DFT results

NaLi2F3 (Immm); HSE06; calculated E_gap: 9.09 eV
AgCu2VSe4 (P-42m); r2SCAN; calculated E_gap: 0.85 eV
Ba2SrCaS4 (P2/m), +2.25% uniaxial strain along [100], other dimensions held; PBEsol; calculated E_gap: 2.01 eV
BaMg2O3 (Immm); GW (G₀W₀@r²SCAN); calculated E_gap: 5.11 eV
Cd3S2Se (R3m); PBE0; calculated E_gap: 2.40 eV
RbTlS (R3m); HSE12s+SOC; calculated E_gap: 2.00 eV
Zn2ScIn3O8 (R-3m); HSE06; calculated E_gap: 3.46 eV
magnesium carbodiimide (MgCN2) (R-3m), +3% uniaxial strain along [0001], other dimensions held; DD-r²SCANH; calculated E_gap: 6.22 eV